First-principles data

Zr$_4$Te$_3$Se (I4mm) | PET-OMat-S (machine-learned potential) (remark: doubtful: it includes the strain energy of another functional's geometry) | mixing enthalpy with respect to P4/nmm ZrTe and P4/nmm ZrSe 8.951 meV atom⁻¹
Zr$_4$TeSe$_3$ (I4mm) | PET-OMat-S (machine-learned potential) (remark: doubtful: it includes the strain energy of another functional's geometry) | mixing enthalpy with respect to P4/nmm ZrTe and P4/nmm ZrSe 8.139 meV atom⁻¹